Computed values

[PBEsol] Ta5C2N3 (R-3m), at 8 GPa: volume per atom = 10.5 A^3/atom
[PBEsol] IrCu2Al (R3m), at 7.5 GPa: volume per atom = 12.2 A^3/atom